Relaxed structures from a DFT study of Cr on Si's site at the C core of the basal 90° Shockley partial in SiC (P63mc)

They can include metastable forms and reference structures, such as a clean host or a free molecule. Learned potentials proposed many of the starting structures, and made any amorphous part.

The defect in the dipole's cell (C448CrSi447, charge -2, net moment 2 μB), relaxed in r2SCAN:
896
Lattice="19.5304 -20.1947 -1.4829 17.7455 20.1947 1.5496 0 0 12.3107" pbc="T T T"
C 7.022 -2.962 -0.097
Si 5.325 -2.245 -0.09
C 19.107 -17.97 -0.02
Si 20.907 -17.348 -0.022
C 20.987 -15.451 -0.001
C 15.692 -15.425 -0.002
Si 17.465 -14.804 0.002
Si 22.781 -14.827 0.004
C 17.501 -12.908 0.019
C 22.816 -12.918 0.027
Si 15.737 -12.279 0.02
Si 21.044 -12.286 0.025
Si 26.388 -12.308 0.048
C 10.428 -10.419 0.024
C 15.736 -10.398 0.035
C 21.052 -10.389 0.041
Si 13.963 -9.782 0.034
Si 19.273 -9.76 0.041
Si 24.62 -9.742 0.049
C 8.647 -7.955 0.004
C 13.941 -7.904 0.049
Si 10.419 -7.359 0.035
C 31.815 -5.314 0.035
Si 6.94 -4.84 -0.04
Si 28.18 -4.562 0.041
C 33.74 -2.811 0.007
C 28.17 -2.592 0.016
Si 31.971 -2.145 -0.003
C 26.399 -10.389 0.052
C 19.25 -7.863 0.057
C 24.616 -7.825 0.061
C 29.973 -7.819 0.054
Si 15.695 -7.26 0.057
Si 21.022 -7.228 0.061
Si 26.4 -7.169 0.063
C 10.411 -5.512 0.055
C 15.643 -5.377 0.079
C 20.966 -5.338 0.078
C 26.383 -5.25 0.073
Si 12.133 -4.816 0.076
Si 17.39 -4.727 0.082
Si 22.737 -4.689 0.083
C 12.072 -2.93 0.118
C 17.274 -2.835 0.102
C 22.615 -2.798 0.105
Si 10.3 -2.4 0.131
Si 15.477 -2.218 0.113
Si 20.79 -2.185 0.102
Si 26.216 -2.062 0.11
C 15.247 -0.334 0.14
C 20.563 -0.303 0.116
Si 18.762 0.322 0.112
C 25.812 -0.221 0.233
Si 13.413 0.276 0.183
Si 24.035 0.365 0.154
C 9.822 -0.557 0.407
C 8.272 -0.562 1.197
C 2.915 -0.318 1.441
C 29.642 -0.189 1.38
Si 4.757 0.286 1.378
C 4.941 2.187 1.446
Si 6.788 2.778 1.441
Si 18.248 -17.335 1.521
C 23.658 -15.466 1.542
C 18.331 -15.441 1.538
Si 14.833 -14.78 1.54
Si 20.113 -14.814 1.541
Si 7.766 -7.348 1.536
C 7.779 -5.492 1.518
C 4.435 -2.888 1.46
C 31.003 -2.757 1.546
Si 7.878 -2.387 1.453
Si 2.716 -2.211 1.463
Si 34.673 -2.184 1.54
Si 29.211 -2.036 1.524
C 34.886 -0.291 1.513
Si 36.688 0.332 1.518
Si 31.417 0.384 1.469
C 31.59 2.275 1.519
Si 33.361 2.879 1.529
Si 28.165 3.012 1.537
C 6.816 4.699 1.51
Si 10.429 10.445 1.545
C 15.8 12.31 1.534
C 21.101 12.282 1.536
Si 17.585 12.932 1.531
Si 22.874 12.89 1.536
Si 12.242 12.98 1.532
C 17.646 14.823 1.512
C 22.913 14.765 1.513
Si 14.101 15.488 1.511
Si 19.438 15.453 1.507
C 19.557 17.347 1.479
Si 17.816 17.996 1.482
C 14.858 -12.895 1.556
C 20.153 -12.912 1.56
C 25.487 -12.932 1.583
Si 13.091 -12.276 1.557
Si 18.384 -12.284 1.561
Si 23.713 -12.29 1.572
C 13.088 -10.409 1.569
C 18.389 -10.394 1.576
C 23.725 -10.383 1.584
Si 11.312 -9.81 1.566
Si 16.613 -9.766 1.577
Si 21.942 -9.752 1.583
Si 27.291 -9.739 1.594
C 11.302 -7.948 1.574
C 16.588 -7.876 1.593
C 21.927 -7.848 1.598
C 27.296 -7.812 1.599
Si 13.052 -7.299 1.588
Si 18.351 -7.243 1.598
Si 23.707 -7.204 1.602
Si 29.08 -7.161 1.592
C 13.016 -5.425 1.611
C 18.294 -5.355 1.617
C 23.664 -5.308 1.617
C 29.093 -5.229 1.582
Si 9.542 -4.914 1.594
Si 14.748 -4.752 1.62
Si 20.052 -4.712 1.621
Si 30.926 -4.653 1.571
Si 25.445 -4.638 1.62
C 14.644 -2.859 1.648
C 19.93 -2.82 1.639
C 25.346 -2.744 1.647
Si 18.122 -2.201 1.641
Si 23.483 -2.151 1.647
C 10.502 2.095 1.64
C 15.933 2.202 1.638
C 21.244 2.23 1.629
C 26.429 2.387 1.623
Si 12.294 2.769 1.639
Si 17.696 2.836 1.628
Si 22.986 2.873 1.627
C 12.236 4.676 1.599
C 17.612 4.726 1.603
C 22.919 4.759 1.601
C 28.179 4.866 1.551
Si 8.624 5.297 1.56
Si 14.017 5.332 1.598
Si 19.377 5.363 1.599
Si 24.665 5.425 1.591
Si 29.948 5.445 1.55
C 8.637 7.231 1.556
C 13.991 7.241 1.576
C 19.338 7.257 1.579
C 24.642 7.297 1.576
C 29.954 7.317 1.565
Si 12.204 7.87 1.568
Si 17.558 7.879 1.575
Si 22.869 7.891 1.576
Si 28.179 7.916 1.567
C 12.207 9.783 1.552
C 17.55 9.77 1.557
C 22.856 9.764 1.561
Si 15.776 10.408 1.552
Si 21.09 10.396 1.555
Si 26.397 10.377 1.565
C 9.556 -3.083 1.653
Si 12.856 -2.259 1.666
C 12.548 -0.379 1.742
C 17.911 -0.316 1.653
C 23.199 -0.278 1.683
Si 16.098 0.308 1.667
Si 21.409 0.337 1.657
Si 26.632 0.53 1.809
Si 10.656 0.193 1.861
Si 7.469 0.222 2.744
C 5.606 -0.36 2.901
Si 28.818 0.541 2.889
Si 6.933 -4.853 3.046
C 7.006 -2.986 3
Si 5.33 -2.251 2.982
C 32.249 -0.262 3.018
Si 2.068 0.321 2.978
Si 34.041 0.348 3.049
C 7.679 2.117 2.982
C 2.242 2.215 2.998
Si 4.06 2.826 2.986
Si 5.93 5.344 3.041
Si 22.071 15.421 3.047
Si 16.781 15.467 3.048
C 16.899 17.363 3.026
C 19.106 -17.969 3.059
Si 20.905 -17.346 3.057
C 15.692 -15.425 3.075
C 20.985 -15.45 3.078
Si 17.464 -14.803 3.079
Si 22.778 -14.826 3.082
C 17.501 -12.908 3.097
C 22.815 -12.918 3.105
Si 15.737 -12.279 3.097
Si 21.043 -12.286 3.103
Si 26.388 -12.307 3.126
C 10.428 -10.419 3.102
C 15.736 -10.398 3.112
C 21.052 -10.389 3.118
C 26.4 -10.389 3.131
Si 13.962 -9.782 3.111
Si 19.273 -9.76 3.119
Si 24.62 -9.742 3.127
C 8.647 -7.953 3.081
C 13.941 -7.902 3.125
C 19.25 -7.863 3.134
C 24.616 -7.826 3.138
C 29.973 -7.819 3.132
Si 10.419 -7.357 3.112
Si 15.695 -7.26 3.134
Si 21.022 -7.228 3.139
Si 26.4 -7.169 3.141
C 10.411 -5.509 3.132
C 31.814 -5.314 3.113
Si 28.18 -4.562 3.119
C 33.74 -2.811 3.084
C 28.17 -2.592 3.093
Si 31.971 -2.145 3.074
C 34.209 2.239 3.067
C 29.009 2.396 3.06
Si 9.535 2.695 3.135
Si 30.765 2.938 3.064
C 9.527 4.634 3.117
C 14.933 4.71 3.142
C 20.273 4.737 3.141
C 25.544 4.827 3.131
C 30.814 4.815 3.085
Si 11.317 5.299 3.129
Si 16.707 5.352 3.138
Si 22.03 5.379 3.137
Si 27.301 5.46 3.098
C 11.31 7.225 3.109
C 16.67 7.252 3.117
C 21.994 7.266 3.118
C 27.294 7.323 3.104
Si 9.53 7.872 3.095
Si 14.884 7.874 3.112
Si 20.219 7.882 3.115
Si 25.519 7.908 3.112
C 9.537 9.796 3.084
C 14.882 9.773 3.094
C 20.207 9.766 3.097
C 25.511 9.77 3.105
Si 13.105 10.421 3.088
Si 18.438 10.403 3.092
Si 23.738 10.384 3.097
C 13.127 12.331 3.074
C 18.458 12.298 3.073
C 23.74 12.257 3.08
Si 14.92 12.947 3.07
Si 20.235 12.918 3.071
C 14.978 14.841 3.053
C 20.29 14.803 3.05
C 15.643 -5.376 3.154
C 20.967 -5.338 3.156
C 26.383 -5.25 3.151
Si 12.136 -4.819 3.154
Si 17.39 -4.727 3.158
Si 22.737 -4.689 3.161
C 12.081 -2.935 3.199
C 17.273 -2.835 3.178
C 22.616 -2.798 3.182
Si 10.316 -2.402 3.221
Si 15.476 -2.219 3.187
Si 20.79 -2.185 3.179
Si 26.216 -2.063 3.188
C 15.243 -0.334 3.212
C 20.564 -0.303 3.193
Si 18.763 0.322 3.188
Si 24.035 0.365 3.231
C 13.24 2.171 3.187
C 18.6 2.215 3.169
C 23.861 2.259 3.17
Si 15.013 2.816 3.173
Si 20.354 2.85 3.165
Si 25.571 2.96 3.16
C 25.812 -0.221 3.31
Si 13.409 0.276 3.255
C 9.892 -0.568 3.513
C 8.304 -0.549 4.172
C 4.437 -2.877 4.535
Si 7.888 -2.382 4.518
Si 2.715 -2.213 4.54
C 2.927 -0.318 4.508
C 29.641 -0.189 4.458
Si 4.756 0.293 4.459
Si 31.417 0.384 4.547
C 4.937 2.187 4.521
Si 6.777 2.775 4.522
C 18.003 19.892 4.543
Si 18.247 -17.334 4.6
C 23.658 -15.468 4.618
C 18.331 -15.441 4.616
Si 14.833 -14.78 4.617
Si 20.113 -14.813 4.62
C 14.858 -12.895 4.633
C 20.152 -12.912 4.638
Si 13.091 -12.276 4.634
Si 18.384 -12.284 4.639
Si 23.713 -12.292 4.649
C 13.088 -10.409 4.646
Si 11.312 -9.81 4.643
Si 7.767 -7.351 4.615
C 7.78 -5.498 4.598
Si 30.926 -4.653 4.649
C 31.003 -2.757 4.624
Si 34.672 -2.184 4.619
Si 29.21 -2.036 4.601
C 34.885 -0.291 4.592
Si 36.685 0.333 4.599
C 31.59 2.275 4.597
Si 33.361 2.879 4.607
Si 28.165 3.012 4.615
C 6.818 4.687 4.578
C 28.179 4.866 4.628
Si 8.625 5.291 4.639
Si 29.948 5.445 4.628
C 8.636 7.226 4.633
C 29.954 7.317 4.643
Si 12.203 7.867 4.646
Si 28.179 7.916 4.644
C 12.206 9.782 4.629
C 17.55 9.77 4.634
C 22.856 9.764 4.639
Si 10.429 10.445 4.623
Si 15.776 10.408 4.629
Si 21.089 10.395 4.633
Si 26.397 10.378 4.642
C 15.8 12.31 4.612
C 21.1 12.281 4.614
Si 17.585 12.932 4.609
Si 22.872 12.885 4.615
Si 12.242 12.98 4.61
C 17.645 14.823 4.59
C 22.908 14.758 4.593
Si 14.101 15.488 4.589
Si 19.437 15.452 4.585
C 19.554 17.347 4.559
Si 17.813 17.996 4.561
C 25.488 -12.938 4.658
C 18.389 -10.394 4.654
C 23.725 -10.385 4.662
Si 16.613 -9.766 4.654
Si 21.943 -9.752 4.661
Si 27.292 -9.74 4.672
C 11.302 -7.948 4.651
C 16.588 -7.876 4.67
C 21.927 -7.848 4.675
C 27.297 -7.812 4.677
Si 13.053 -7.3 4.665
Si 18.351 -7.243 4.675
Si 23.707 -7.205 4.68
Si 29.08 -7.161 4.669
C 13.019 -5.428 4.688
C 18.294 -5.356 4.693
C 23.664 -5.308 4.695
C 29.093 -5.229 4.659
Si 9.541 -4.916 4.672
Si 14.751 -4.753 4.697
Si 20.053 -4.712 4.698
Si 25.445 -4.638 4.698
C 9.557 -3.086 4.731
C 14.652 -2.861 4.726
C 19.93 -2.82 4.716
C 25.346 -2.744 4.725
Si 12.867 -2.261 4.745
Si 18.123 -2.201 4.717
Si 23.483 -2.151 4.725
C 17.912 -0.316 4.728
Si 16.099 0.308 4.741
Si 21.409 0.337 4.734
C 10.508 2.088 4.718
C 15.934 2.202 4.715
C 21.243 2.229 4.707
C 26.429 2.387 4.7
Si 12.298 2.768 4.716
Si 17.697 2.836 4.705
Si 22.986 2.873 4.705
C 12.236 4.674 4.677
C 17.612 4.726 4.681
C 22.919 4.759 4.679
Si 14.018 5.332 4.675
Si 19.378 5.363 4.676
Si 24.665 5.425 4.669
C 13.991 7.241 4.654
C 19.338 7.257 4.656
C 24.642 7.297 4.654
Si 17.558 7.879 4.653
Si 22.869 7.891 4.653
C 12.577 -0.379 4.825
C 23.199 -0.278 4.761
Si 10.702 0.184 4.95
Si 26.631 0.53 4.887
Si 7.493 0.214 5.809
C 5.62 -0.358 5.969
Si 28.817 0.54 5.967
C 7.683 2.114 6.048
C 19.107 -17.969 6.136
Si 20.907 -17.347 6.136
Si 6.937 -4.849 6.123
C 7.016 -2.978 6.072
Si 5.337 -2.252 6.06
C 32.248 -0.262 6.096
Si 2.078 0.321 6.056
Si 34.039 0.348 6.127
C 2.243 2.214 6.075
C 34.209 2.24 6.145
C 29.009 2.397 6.137
Si 4.059 2.826 6.068
Si 30.765 2.938 6.141
Si 5.931 5.338 6.118
Si 14.92 12.947 6.148
Si 20.235 12.918 6.149
C 14.977 14.841 6.131
C 20.29 14.805 6.128
Si 22.072 15.423 6.123
Si 16.78 15.466 6.126
C 16.898 17.362 6.105
C 20.986 -15.45 6.155
C 15.691 -15.425 6.153
Si 17.464 -14.803 6.158
Si 22.78 -14.828 6.162
C 17.501 -12.908 6.174
C 22.816 -12.919 6.183
Si 15.737 -12.279 6.175
Si 21.043 -12.287 6.181
Si 26.389 -12.31 6.203
C 10.429 -10.42 6.179
C 15.737 -10.398 6.19
C 21.052 -10.39 6.196
C 26.4 -10.39 6.208
Si 13.963 -9.783 6.188
Si 19.273 -9.76 6.197
Si 24.62 -9.743 6.205
C 8.649 -7.956 6.159
C 13.942 -7.905 6.202
C 19.25 -7.863 6.212
C 24.616 -7.826 6.216
C 29.973 -7.819 6.209
Si 10.42 -7.359 6.189
Si 15.696 -7.261 6.211
Si 21.022 -7.229 6.217
Si 26.4 -7.169 6.218
C 10.413 -5.511 6.209
C 15.645 -5.378 6.231
C 20.966 -5.338 6.233
C 26.383 -5.25 6.229
C 31.814 -5.315 6.19
Si 12.14 -4.822 6.231
Si 17.392 -4.728 6.236
Si 22.736 -4.689 6.238
Si 28.18 -4.562 6.197
C 33.74 -2.811 6.162
C 28.17 -2.592 6.171
Si 31.97 -2.145 6.152
C 18.6 2.215 6.247
C 23.861 2.259 6.248
Si 9.543 2.69 6.214
Si 20.353 2.849 6.242
Si 25.571 2.96 6.238
C 9.528 4.629 6.195
C 14.934 4.71 6.219
C 20.273 4.737 6.219
C 25.544 4.827 6.209
C 30.814 4.815 6.163
Si 11.318 5.297 6.207
Si 16.707 5.352 6.215
Si 22.03 5.378 6.214
Si 27.301 5.46 6.175
C 11.31 7.223 6.186
C 16.67 7.252 6.194
C 21.994 7.266 6.195
C 27.294 7.323 6.182
Si 9.53 7.87 6.173
Si 14.883 7.873 6.19
Si 20.219 7.882 6.192
Si 25.519 7.908 6.189
C 9.537 9.794 6.162
C 14.882 9.773 6.171
C 20.207 9.766 6.175
C 25.511 9.769 6.182
Si 13.105 10.42 6.166
Si 18.438 10.403 6.17
Si 23.738 10.383 6.176
C 13.127 12.331 6.151
C 18.458 12.298 6.151
C 23.74 12.256 6.158
C 12.089 -2.94 6.274
C 17.278 -2.836 6.255
C 22.615 -2.798 6.26
Si 10.325 -2.407 6.295
Si 15.484 -2.22 6.265
Si 20.79 -2.185 6.257
Si 26.216 -2.063 6.266
C 15.257 -0.335 6.29
C 20.563 -0.303 6.27
Si 13.432 0.276 6.334
Si 18.761 0.322 6.266
Si 24.034 0.365 6.309
C 13.244 2.17 6.265
Si 15.015 2.817 6.25
C 25.811 -0.221 6.388
C 9.914 -0.573 6.571
C 8.333 -0.551 7.211
C 29.641 -0.189 7.536
Si 4.773 0.291 7.544
C 4.44 -2.876 7.61
Si 7.899 -2.376 7.597
Si 2.718 -2.213 7.617
C 2.939 -0.318 7.584
Si 31.416 0.384 7.625
C 4.942 2.185 7.599
Si 6.781 2.772 7.602
C 19.556 17.348 7.636
Si 17.814 17.996 7.638
C 18.01 19.892 7.618
Si 18.248 -17.334 7.677
C 23.66 -15.471 7.696
C 18.331 -15.441 7.693
Si 14.833 -14.78 7.695
Si 20.114 -14.814 7.697
C 14.858 -12.895 7.711
C 20.153 -12.912 7.716
C 25.489 -12.939 7.734
Si 13.091 -12.276 7.712
Si 18.384 -12.284 7.716
Si 23.714 -12.293 7.726
C 13.088 -10.409 7.724
C 18.389 -10.394 7.732
C 23.725 -10.385 7.739
Si 11.313 -9.811 7.721
Si 16.613 -9.767 7.732
Si 21.943 -9.753 7.739
Si 27.292 -9.74 7.75
C 11.303 -7.95 7.728
C 16.588 -7.877 7.748
Si 7.768 -7.352 7.692
Si 13.055 -7.303 7.742
Si 29.08 -7.162 7.747
C 7.781 -5.5 7.673
C 29.093 -5.229 7.737
Si 9.543 -4.919 7.749
Si 30.926 -4.653 7.727
C 31.003 -2.757 7.702
Si 34.673 -2.184 7.696
Si 29.21 -2.036 7.679
C 34.886 -0.291 7.668
Si 36.687 0.333 7.675
C 31.59 2.275 7.675
Si 33.361 2.88 7.685
Si 28.165 3.012 7.693
C 6.82 4.684 7.653
C 28.179 4.866 7.706
Si 8.626 5.289 7.717
Si 24.665 5.424 7.746
Si 29.948 5.445 7.706
C 8.636 7.225 7.71
C 13.991 7.24 7.731
C 19.338 7.257 7.734
C 24.642 7.297 7.731
C 29.954 7.317 7.72
Si 12.203 7.867 7.724
Si 17.558 7.879 7.73
Si 22.869 7.891 7.731
Si 28.179 7.916 7.722
C 12.207 9.781 7.707
C 17.55 9.77 7.712
C 22.856 9.763 7.716
Si 10.429 10.445 7.7
Si 15.776 10.408 7.707
Si 21.089 10.395 7.711
Si 26.397 10.376 7.72
C 15.801 12.31 7.689
C 21.1 12.281 7.691
Si 17.585 12.932 7.686
Si 22.873 12.887 7.692
Si 12.242 12.98 7.688
C 17.646 14.824 7.668
C 22.91 14.762 7.67
Si 14.1 15.488 7.667
Si 19.437 15.453 7.663
C 21.927 -7.849 7.753
C 27.297 -7.812 7.754
Si 18.351 -7.243 7.754
Si 23.707 -7.205 7.757
C 13.023 -5.433 7.764
C 18.294 -5.356 7.772
C 23.663 -5.308 7.772
Si 14.754 -4.756 7.774
Si 20.052 -4.712 7.776
Si 25.445 -4.638 7.776
C 9.564 -3.09 7.806
C 14.66 -2.864 7.801
C 19.93 -2.821 7.794
C 25.346 -2.744 7.803
Si 12.878 -2.267 7.82
Si 18.123 -2.202 7.797
Si 23.483 -2.151 7.802
C 17.913 -0.317 7.808
C 23.198 -0.278 7.838
Si 16.101 0.307 7.823
Si 21.408 0.337 7.812
C 10.513 2.077 7.796
C 15.934 2.201 7.794
C 21.243 2.229 7.785
C 26.429 2.387 7.778
Si 12.299 2.766 7.793
Si 17.696 2.836 7.783
Si 22.986 2.873 7.783
C 12.236 4.673 7.754
C 17.612 4.726 7.758
C 22.919 4.759 7.756
Si 14.018 5.331 7.753
Si 19.378 5.363 7.754
C 12.597 -0.384 7.895
Si 10.734 0.165 8.012
Si 26.631 0.53 7.964
Si 7.518 0.21 8.886
Si 28.817 0.54 9.045
C 7.009 -2.99 9.139
Si 5.34 -2.255 9.14
C 5.641 -0.364 9.054
Si 2.08 0.32 9.133
C 7.689 2.113 9.123
C 19.108 -17.97 9.213
Si 20.908 -17.349 9.213
C 20.987 -15.451 9.232
C 15.692 -15.425 9.231
Si 17.464 -14.804 9.235
Si 22.782 -14.829 9.239
C 8.648 -7.956 9.237
Si 6.934 -4.854 9.197
C 33.74 -2.811 9.24
C 28.17 -2.592 9.249
Si 31.971 -2.145 9.23
C 32.249 -0.262 9.173
Si 34.041 0.348 9.204
C 2.247 2.213 9.152
C 34.209 2.24 9.222
C 29.009 2.397 9.215
Si 4.067 2.821 9.153
Si 30.765 2.938 9.219
C 30.814 4.815 9.241
Si 5.934 5.334 9.198
Si 9.53 7.87 9.25
C 9.538 9.795 9.239
C 14.882 9.773 9.249
Si 13.105 10.42 9.243
Si 18.438 10.403 9.248
C 13.127 12.331 9.228
C 18.458 12.298 9.228
C 23.74 12.255 9.235
Si 14.921 12.947 9.225
Si 20.236 12.918 9.226
C 14.978 14.841 9.208
C 20.291 14.806 9.205
Si 22.073 15.423 9.201
Si 16.78 15.467 9.204
C 16.898 17.363 9.182
C 17.501 -12.908 9.252
C 22.816 -12.919 9.26
Si 15.737 -12.279 9.253
Si 21.044 -12.287 9.258
Si 26.389 -12.309 9.28
C 10.429 -10.42 9.257
C 15.737 -10.398 9.268
C 21.053 -10.39 9.274
C 26.4 -10.39 9.285
Si 13.963 -9.782 9.267
Si 19.273 -9.76 9.274
Si 24.62 -9.743 9.282
C 13.941 -7.904 9.282
C 19.25 -7.863 9.29
C 24.616 -7.826 9.294
C 29.973 -7.819 9.287
Si 10.421 -7.36 9.266
Si 15.695 -7.261 9.29
Si 21.022 -7.229 9.294
Si 26.4 -7.169 9.296
C 10.417 -5.514 9.285
C 15.644 -5.378 9.311
C 20.966 -5.338 9.311
C 26.383 -5.25 9.306
C 31.814 -5.315 9.268
Si 12.148 -4.83 9.308
Si 17.391 -4.728 9.315
Si 22.736 -4.689 9.316
Si 28.18 -4.562 9.274
C 12.111 -2.956 9.348
C 17.276 -2.836 9.335
C 22.615 -2.798 9.338
Si 15.48 -2.221 9.346
Si 20.79 -2.185 9.335
Si 26.216 -2.063 9.343
C 20.563 -0.303 9.349
Si 18.762 0.322 9.345
C 13.242 2.169 9.344
C 18.6 2.215 9.325
C 23.861 2.259 9.326
Si 9.54 2.69 9.288
Si 15.013 2.816 9.329
Si 20.353 2.849 9.32
Si 25.571 2.96 9.315
C 9.528 4.63 9.271
C 14.933 4.71 9.297
C 20.273 4.737 9.297
C 25.544 4.827 9.287
Si 11.317 5.297 9.285
Si 16.707 5.352 9.293
Si 22.03 5.378 9.292
Si 27.301 5.46 9.253
C 11.311 7.224 9.264
C 16.67 7.252 9.272
C 21.994 7.265 9.273
C 27.294 7.323 9.259
Si 14.883 7.873 9.267
Si 20.219 7.881 9.27
Si 25.519 7.907 9.267
C 20.207 9.765 9.252
C 25.511 9.769 9.26
Si 23.738 10.383 9.253
Si 10.357 -2.43 9.36
C 15.253 -0.336 9.372
Si 13.423 0.275 9.418
Si 24.034 0.365 9.387
C 25.811 -0.221 9.466
C 9.981 -0.613 9.604
C 8.47 -0.62 10.144
Si 7.918 -2.374 10.638
C 29.641 -0.189 10.614
Si 4.788 0.282 10.642
C 7.782 -5.498 10.75
C 4.438 -2.885 10.686
Si 2.72 -2.211 10.693
C 2.932 -0.319 10.656
C 34.887 -0.291 10.745
Si 31.417 0.384 10.702
C 4.949 2.181 10.682
Si 6.799 2.752 10.705
C 6.822 4.684 10.73
C 17.646 14.823 10.745
C 22.909 14.756 10.746
Si 14.101 15.488 10.745
Si 19.438 15.453 10.74
C 19.557 17.348 10.712
Si 17.815 17.997 10.715
C 18.01 19.892 10.692
Si 18.248 -17.335 10.754
C 23.661 -15.469 10.773
C 18.331 -15.441 10.771
Si 14.833 -14.78 10.773
Si 20.114 -14.814 10.774
C 14.858 -12.895 10.789
C 20.153 -12.912 10.793
C 25.489 -12.937 10.812
Si 13.091 -12.276 10.79
Si 18.385 -12.284 10.794
Si 23.715 -12.292 10.804
C 13.088 -10.409 10.802
C 18.389 -10.394 10.809
C 23.725 -10.385 10.817
Si 11.312 -9.81 10.799
Si 16.613 -9.766 10.81
Si 21.943 -9.752 10.816
Si 27.291 -9.74 10.827
C 11.302 -7.949 10.807
C 16.588 -7.877 10.826
C 21.927 -7.848 10.831
C 27.296 -7.812 10.832
Si 7.767 -7.351 10.77
Si 13.053 -7.302 10.824
Si 18.351 -7.243 10.831
Si 23.707 -7.204 10.835
Si 29.08 -7.161 10.824
C 13.02 -5.43 10.848
C 29.093 -5.229 10.815
Si 9.545 -4.921 10.824
Si 30.926 -4.653 10.804
C 31.003 -2.757 10.779
Si 34.674 -2.184 10.773
Si 29.211 -2.036 10.757
Si 36.689 0.332 10.751
C 31.59 2.275 10.753
Si 33.361 2.879 10.762
Si 28.165 3.012 10.77
C 12.235 4.674 10.832
C 17.612 4.726 10.836
C 22.919 4.759 10.834
C 28.179 4.866 10.784
Si 8.626 5.291 10.795
Si 14.017 5.331 10.83
Si 19.377 5.363 10.832
Si 24.665 5.425 10.824
Si 29.948 5.445 10.783
C 8.637 7.228 10.787
C 13.991 7.241 10.808
C 19.338 7.257 10.812
C 24.642 7.297 10.809
C 29.954 7.317 10.798
Si 12.204 7.869 10.801
Si 17.558 7.879 10.808
Si 22.869 7.891 10.809
Si 28.179 7.916 10.799
C 12.207 9.783 10.784
C 17.55 9.77 10.79
C 22.856 9.763 10.794
Si 10.429 10.445 10.777
Si 15.776 10.408 10.785
Si 21.089 10.395 10.788
Si 26.397 10.376 10.798
C 15.8 12.31 10.767
C 21.1 12.28 10.769
Si 17.585 12.932 10.764
Si 22.872 12.885 10.769
Si 12.242 12.98 10.765
C 18.293 -5.356 10.85
C 23.664 -5.308 10.85
Si 14.751 -4.753 10.855
Si 20.052 -4.712 10.854
Si 25.445 -4.638 10.853
C 9.574 -3.097 10.873
C 14.652 -2.862 10.884
C 19.93 -2.82 10.872
C 25.346 -2.744 10.88
Si 12.866 -2.26 10.901
Si 18.122 -2.201 10.875
Si 23.483 -2.151 10.88
C 17.912 -0.316 10.887
C 23.198 -0.278 10.916
Si 16.099 0.307 10.903
Si 21.409 0.337 10.89
C 10.498 2.088 10.872
C 15.933 2.201 10.872
C 21.243 2.229 10.863
C 26.429 2.387 10.856
Si 12.293 2.765 10.871
Si 17.696 2.836 10.861
Si 22.986 2.873 10.86
C 12.573 -0.379 10.983
Si 26.631 0.53 11.041
Si 10.672 0.188 11.078
Cr 7.593 0.166 11.882
Si 28.817 0.54 12.122
C 5.546 -0.393 12.163
Si 2.081 0.317 12.209
C 2.246 2.212 12.229
C 7.711 2.197 12.243
Si 4.066 2.821 12.225
C 32.25 -0.262 12.251
Si 34.041 0.348 12.281
C 34.21 2.239 12.299
C 29.009 2.397 12.293
Si 30.765 2.938 12.297
C 30.814 4.815 12.319
Si 5.935 5.335 12.274
Si 27.301 5.46 12.331
C 11.315 7.231 12.342
C 16.67 7.252 12.35
C 27.294 7.323 12.337
Si 9.531 7.872 12.327
Si 14.883 7.873 12.345
Si 20.219 7.882 12.348
Si 25.519 7.908 12.345
C 9.538 9.796 12.317
C 14.882 9.773 12.326
C 20.207 9.766 12.331
C 25.511 9.769 12.338
Si 13.105 10.42 12.321
Si 18.438 10.403 12.325
Si 23.738 10.384 12.331
C 13.127 12.331 12.306
C 18.458 12.298 12.306
C 23.74 12.256 12.313
Si 14.921 12.947 12.303
Si 20.235 12.918 12.304
C 14.978 14.841 12.286
C 20.29 14.804 12.283
Si 22.072 15.422 12.276
Si 16.781 15.467 12.281
C 16.899 17.363 12.259
C 13.238 2.171 12.423
C 18.6 2.215 12.403
C 23.861 2.259 12.404
Si 9.529 2.718 12.37
Si 15.011 2.816 12.406
Si 20.354 2.85 12.398
Si 25.571 2.96 12.393
C 9.54 4.654 12.351
C 14.933 4.71 12.375
C 20.273 4.737 12.375
C 25.544 4.827 12.364
Si 11.321 5.308 12.362
Si 16.706 5.352 12.371
Si 22.03 5.379 12.37
C 21.994 7.266 12.351
C 18.01 19.891 13.771
